Calculated properties

compound	space group	system	theory	remark	result
o-HfO2	#29	pair made of a silicon-for-hafnium substitution and a silicon-for-hafnium substitution, charge +1, spin 1/2, about C1 symmetry, nucleus: Si with 4 O at 1.64 to 1.67 Å, part of the defect, 2.84 Å from the atom with the most spin	DD-PBE0 on HSE06 geometries	a lower, rearranged state exists; the electron may be partly the host's own	Voronoi spin population of the atom -0.003 electrons
a-WO3	-	reaction W-O + HBr → W-Br + H-O of one molecule with one W-O bond, attack on the W of an WO5 unit at one 2.02 Å bond chosen for a low saddle point, leaving O shared by 2 W with a bridging angle of 145°	PBE0-D3(BJ) on r2SCAN+rVV10 geometries	a learned potential made the glass; its cells are open ones, with large voids; the molecule splits at another bond first; the attacked bond doesn't fully break	calculated Eg (supercell, Γ, product state) 3.35 eV
magnesium-doped tetragonal ZrO2 (P42/nmc), 3.12% of cation sites, with O vacancies on 1.56% (compensating) plus 1.56% (uncompensated) of O sites	-	zero pressure, one Zr31MgO62 SQS	PBEsol	not checked against measurements	shortest axis of the pseudocubic unit cell 5.065 Å; middle pseudocubic lattice parameter 5.065 Å; long-axis lattice parameter of the pseudocubic cell 5.162 Å
SiF4 on the OH/H-terminated Si0.5Ge0.5(100) surface (OH on each dimer's Si, H on its Ge, on alternate sides of the row)	-	non-dissociative adsorption, θ = 0.82 nm⁻²	rev-vdW-DF2//r2SCAN+rVV10	not checked against measurements; one random arrangement of the alloy	electronic adsorption energy ΔE_ads, exothermic negative -0.32 eV
oxygen vacancy with an added hydrogen atom near the interface of monoclinic HfO2(001) deposited on amorphous SiO2	-	at a depth of 2.5 Å in monoclinic HfO2 from interface 1	r²SCAN	one site in one model; a nearby site is lower; a lower state of another sort isn't counted; not checked against measurements	binding energy (positive if bound) relative to interstitial H 4.7 Å into the monoclinic HfO2 (Fermi level at mid-gap of monoclinic HfO2) 1.31 eV
MoN	#62	migration of the sodium interstitial, b < c < a	optB86b-vdW on r2SCAN geometries	not checked against measurements; the perfect host can distort, which makes this less sure	activation energy for migration in the [010] direction 1.92 eV; migration energy for three-dimensional diffusion 2.02 eV; solution energy at the highest saddle point, relative to bulk Na 10.00 eV; energy cost of the true interstitial over the most stable form, where it replaces a host atom on its site 0.67 eV; diffusion barrier between interstitial sites, excluding paths that rest on a host atom's site 1.25 eV
Σ3 (110) twist grain boundary in fcc Au	-	-	RPBE	not checked against measurements	work of separation, W_sep 0.94 J m-2
InAlP2	P-4m2	Sn on Al's site, with the pure elements as reservoirs	rev-vdW-DF2 with HSE06 band edges	not checked against measurements	formation energy for EF in the middle of the band gap 1.58 eV; most stable charge state with the Fermi level at midgap 1 e
β-ZrF4(100) with one extra ZrF4 unit	-	ligand transfer F* + AlCl(CH3)2 → CH3* + AlFCl(CH3), which hands CH3 to the added Zr atom (originally bonded to 6 F), in-plane supercell area: 1.54 nm2	r2SCAN+rVV10	-	qTS(F) of the reacting atom (Bader) -0.76 e; qTS(Zr) of the reacting atom (Bader) 2.75 e; qTS(Al) of the reacting atom (Bader) 2.47 e; qTS(C) of the reacting atom (Bader) -0.67 e
Ir(111) (clean surface)	-	C atom (in C11H10Co2O5; bonded to 2 C and 2 Co) of the adsorbed product of the step CCTBA → CO* + C11H10Co2O5* (CCTBA dissociates at its Co-C bond), adsorbed at a surface density of 0.98 × 10¹⁴ per cm²	PBEsol ΔSCF on r2SCAN+rVV10 geometries	its lab check passed, but had no case like this; the product may have lower forms	C 1s BE (vs. EF, one-point calibration to experiment) 283.74 eV
amorphous multicomponent oxide with In, Ga and Zn cations in a mole ratio of 5:1:6	-	O atom (bonded to 4 In; 3.01 Å from the defect) at interstitial H (charge -1; as a hydroxyl; nearest metals In at 2.6 Å, In at 2.6 Å, In at 2.6 Å, Ga at 2.7 Å and Zn at 2.9 Å)	LAK on r2SCAN geometries	such values missed their lab check; a learned potential made the glass; it may ionize in a larger cell; metals trap two of the electrons, and in HSE06 such forms are almost never as stable as charge +1; includes a lasting rearrangement of the glass	¹⁷O QCC (C_Q) 2.76 MHz
rutile GeO2	-	gold-for-germanium substitution, charge -1, spin 1, about D2h symmetry, nucleus: Au with 6 O at 2.07 to 2.08 Å, part of the defect and with the most spin	DD-PBE0 on HSE06 geometries	-	Voronoi spin population of the atom 1.049 electrons